First-principles data

At the r²SCAN level, orthorhombic Ba3Si4Zn4 (Immm, No. 71) shows a colour parameter L* of 75, a colour parameter a* of -1, a b* (CIELAB color) of 0.00 and a CIELAB chroma C* of 1.
At the r2SCAN+rVV10 level, rhombohedral La2PtTe (R-3m, No. 166) shows a colour parameter L* of 56, a colour parameter a* of -1, a b* (CIELAB color) of -15 and a CIELAB chroma C* of 15.
At the r²SCAN level, CaY4Pt5 (P4/mmm) shows a colour parameter L* of 78, a colour parameter a* of -1, a b* (CIELAB color) of 17 and a CIELAB chroma C* of 17.
According to r2SCAN+rVV10, monoclinic GeLa6Se5 (C2/m, No. 12) has a colour parameter L* of 57, a colour parameter a* of -1, a b* (CIELAB color) of 7 and a CIELAB chroma C* of 7.
At the r²SCAN level, orthorhombic Ag5AlAu2 (Pbam, No. 55) shows a colour parameter L* of 92, a colour parameter a* of 0.00, a b* (CIELAB color) of 4 and a CIELAB chroma C* of 4.
At the r2SCAN+rVV10 level, trigonal SbSe2 (P-3m1, No. 164) shows a colour parameter L* of 64, a colour parameter a* of -3, a b* (CIELAB color) of -8 and a CIELAB chroma C* of 9.
According to r²SCAN, Rh4Zn5Ge (C2/m) has a colour parameter L* of 78, a colour parameter a* of -1, a b* (CIELAB color) of 4 and a CIELAB chroma C* of 4.
According to r²SCAN, hexagonal AlAuN2Zr4 (P-6m2, No. 187) has a colour parameter L* of 77, a colour parameter a* of 0.00, a b* (CIELAB color) of 1 and a CIELAB chroma C* of 1.
At the r²SCAN level, orthorhombic Au3Sr (Pmmm, No. 47) shows a colour parameter L* of 76, a colour parameter a* of 0.00, a b* (CIELAB color) of 1 and a CIELAB chroma C* of 1.
According to r²SCAN, tetragonal MgNb3Ru4 (I4/mmm, No. 139) has a colour parameter L* of 82, a colour parameter a* of -1, a b* (CIELAB color) of 0.00 and a CIELAB chroma C* of 1.
According to r2SCAN+rVV10, trigonal SY2 (P-3m1, No. 164) has a colour parameter L* of 75, a colour parameter a* of 3, a b* (CIELAB color) of 7 and a CIELAB chroma C* of 8.
At the r²SCAN level, cubic Cu4F12Li3 (Im-3, No. 204) shows a colour parameter L* of 22, a colour parameter a* of -13, a b* (CIELAB color) of 5 and a CIELAB chroma C* of 14.
At the r²SCAN level, cubic GaInLaY (F-43m, No. 216) shows a colour parameter L* of 83, a colour parameter a* of 0.00, a b* (CIELAB color) of 0.00 and a CIELAB chroma C* of 1.
At the r²SCAN level, orthorhombic InPd2Y2 (Cmmm, No. 65) shows a colour parameter L* of 75, a colour parameter a* of 6, a b* (CIELAB color) of 6 and a CIELAB chroma C* of 9.
At the r²SCAN level, NbRu2Cu (P4/mmm) shows a colour parameter L* of 84, a colour parameter a* of -2, a b* (CIELAB color) of -1 and a CIELAB chroma C* of 2.
At the r²SCAN level, hexagonal CGe3Pr5 (P6_3/mcm, No. 193) shows a colour parameter L* of 72, a colour parameter a* of -2, a b* (CIELAB color) of 4 and a CIELAB chroma C* of 4.
According to r²SCAN, orthorhombic Co2GeSc2 (Immm, No. 71) has a colour parameter L* of 77, a colour parameter a* of -1, a b* (CIELAB color) of 1 and a CIELAB chroma C* of 2.
At the r²SCAN level, Ti4Pt5Al (P4/mmm) shows a colour parameter L* of 78, a colour parameter a* of 1, a b* (CIELAB color) of 4 and a CIELAB chroma C* of 4.
At the r²SCAN level, tetragonal MgPd2 (I4/mmm, No. 139) shows a colour parameter L* of 79, a colour parameter a* of 2, a b* (CIELAB color) of 5 and a CIELAB chroma C* of 6.
At the r²SCAN level, trigonal AgNi2Pt3 (P-3m1, No. 164) shows a colour parameter L* of 85, a colour parameter a* of 0.00, a b* (CIELAB color) of 4 and a CIELAB chroma C* of 4.
According to r²SCAN, orthorhombic AlHfMo (Imma, No. 74) has a colour parameter L* of 81, a colour parameter a* of 0.00, a b* (CIELAB color) of 1 and a CIELAB chroma C* of 1.
According to r²SCAN, tetragonal Cu8Sb (I4/mmm, No. 139) has a colour parameter L* of 84, a colour parameter a* of 6, a b* (CIELAB color) of 7 and a CIELAB chroma C* of 9.
At the r²SCAN level, tetragonal Al5Ni (P4/mmm, No. 123) shows a colour parameter L* of 92, a colour parameter a* of -2, a b* (CIELAB color) of 0.00 and a CIELAB chroma C* of 2.
At the r2SCAN+rVV10 level, monoclinic AsBiCa2In (P2_1/m, No. 11) shows a colour parameter L* of 72, a colour parameter a* of 5, a b* (CIELAB color) of 6 and a CIELAB chroma C* of 8.